DFT results

1. zero-bias MIM junction of FE ZrO2(001) (Pca2_1) with W(110) on both sides, 8 cation planes thick, bcc W strained to fit the film, abrupt single-domain model, polarization counted from cubic fluorite, with 1/2 O removed and 1/2 F added for each outermost cation at its top interface, polarized away from the top interface: PBEsol on r2SCAN+rVV10 geometries (remark: not checked against measurements; includes any change in the interface's reconstruction) energy change from the stoichiometric interface (relative to O2 and F2 at 0 K, uncorrected) 0.47 eV per O replaced
2. a shorted capacitor of polar (Pca21) Hf0.5Zr0.5O2 (001) between RuAl(110) electrodes, 8 cation planes thick, ordered alloy, CsCl-type RuAl strained to fit the film, abrupt single-domain model, polarization counted from cubic fluorite, with 1/2 O removed and 1/2 F added for each outermost cation at its top interface, polarized toward the top interface: RPBE on r2SCAN+rVV10 geometries (remark: not checked against measurements; includes any change in the interface's reconstruction) energy change from the stoichiometric interface (relative to O2 and F2 at 0 K, uncorrected) -0.28 eV per O replaced
3. a shorted capacitor of polar (Pca21) HfO2 (111) between Ru(0001) electrodes, 6 cation planes thick, hcp Ru strained to fit the film, abrupt single-domain model, polarization counted from cubic fluorite, with 1/2 O removed and 1/2 N added for each outermost cation at its top interface, polarized away from the top interface: RPBE on r2SCAN+rVV10 geometries (remark: not checked against measurements; includes any change in the interface's reconstruction) energy change from the stoichiometric interface (relative to O2 and N2 at 0 K, uncorrected) 2.28 eV per O replaced